Simulation summary

compound, case, method, remark, vibrational frequency of Br in the fixed host (lowest of three modes) [cm⁻¹], vibrational frequency of Br in the fixed host (middle of three modes) [cm⁻¹], vibrational frequency of Br in the fixed host (highest of three modes) [cm⁻¹]
single Br atom inserted into amorphous TiSi, "in one cell, at the highest saddle of the easiest endless path, with nearby atoms Ti 2.42, Ti 2.52, Ti 2.55, Si 2.56, Ti 2.56, Si 2.77, Ti 2.77 Å away", DFT-r2SCAN, "a learned potential made the glass; no mode is imaginary here, as the unstable one also moves the host", 161, 202, 226